K2NaCl3 (P-3m1), P-3m1 order with 17% unlike pairs by SevenNet-l3i5 (machine-learned potential) -> energy relative to the P-3m1 order with 33% unlike pairs 0.986 meV/atom